Computed values

r²SCAN gives Ti5Ba6S15F [C2221, orthorhombic] a splitting between the top valence band and the next same-spin band of 0.00 eV.

r²SCAN gives PdAg2LiCl6 [P1, triclinic] a splitting between the top valence band and the next same-spin band of 0.01 eV.

r2SCAN+U gives BiNiSc2O6 [R3] a splitting between the top valence band and the next same-spin band of 0.90 eV.

r2SCAN+U+rVV10 gives Mn3Na2I2Cl6 [R-3m, rhombohedral] a splitting between the top valence band and the next same-spin band of 0.00 eV.

r2SCAN+U predicts that UTbCa2O6 [R3, rhombohedral] has a splitting between the top valence band and the next same-spin band of 1.36 eV and an absolute VBM↑–VBM↓ separation of 1.27 eV.

r²SCAN gives PuTh3Sr3N8 [R-3m, rhombohedral] a splitting between the top valence band and the next same-spin band of 0.59 eV.

r2SCAN+rVV10 predicts that RbKRhCl6 [P312] has a splitting between the top valence band and the next same-spin band of 0.01 eV.

r²SCAN predicts that MgCuLi2F6 [P1, triclinic] has a splitting between the top valence band and the next same-spin band of 0.97 eV and an absolute VBM↑–VBM↓ separation of 0.79 eV.

r2SCAN+U predicts that WNiSr2O6 [C2/m, monoclinic] has a splitting between the top valence band and the next same-spin band of 0.01 eV.

r²SCAN predicts that HfAg3F9 [Cc, monoclinic] has a splitting between the top valence band and the next same-spin band of 0.03 eV.

r²SCAN predicts that Li3CeBi2Se6 [C2/m] has a splitting between the top valence band and the next same-spin band of 0.96 eV and an absolute VBM↑–VBM↓ separation of 0.96 eV.

r2SCAN+U gives RbPb2MoF8 [P2/m] a splitting between the top valence band and the next same-spin band of 0.00 eV.